Calculations on intermetallic CoRuNiAl (space group P4/mmm, tetragonal) (superlattice, 2/2 stacking) with SevenNet-0 (machine-learned potential) yield a bulk modulus K of 195 GPa.
Calculations on the indium bismuth telluride InBiTe$_2$ (space group R$\bar{3}$m, rhombohedral) with BLYP yield a bulk modulus K of 21 GPa.